Simulation summary

Pb$_{3}$CdS$_{4}$ in Pmn2$_{1}$, orthorhombic by PET-MAD-S 1.6 (machine-learned potential) => bulk modulus B 45 GPa
Sr$_{4}$CaZn in P4/mmm, tetragonal by PET-OMAD-S (machine-learned potential) => bulk modulus B 16 GPa
Ti$_{3}$S$_{5}$Te in P31m, trigonal, lattice parameters set to Hf$_{3}$S$_{5}$Te values by rev-vdW-DF2 => bulk modulus B 12 GPa
Ag$_{7}$Ge in Fm$\bar{3}$m, cubic, lattice parameters set to Pd$_{7}$Ge values by PBEsol => bulk modulus B 234 GPa
AsCu$_{3}$ in Pm$\bar{3}$m, cubic by SevenNet-l3i5 (machine-learned potential) => bulk modulus B 118 GPa
Al5PtPd2 in I4/mmm by HISS => bulk modulus B 157 GPa
Pd$_{7}$Ag in Fm$\bar{3}$m, cubic by BEEF-vdW => bulk modulus B 135 GPa
Cu$_{7}$Au in P$\bar{6}$m2, hexagonal by SevenNet-l3i5 (machine-learned potential) => bulk modulus B 155 GPa
YIn$_{3}$C$_{3}$ in P6$_{3}$/mmc, hexagonal by PBEsol => bulk modulus B 122 GPa
Hf$_{2}$ZrSiSe$_{8}$ in P$\bar{4}$2m, tetragonal by SevenNet-0 (machine-learned potential) => bulk modulus B 90 GPa
NiGeO$_{3}$ in R32, rhombohedral by rigid-ion Morse (force field) => bulk modulus B 209 GPa
MnPd$_{3}$Ni$_{4}$ in I4/mmm, tetragonal by PET-OMat-S (machine-learned potential) => bulk modulus B 158 GPa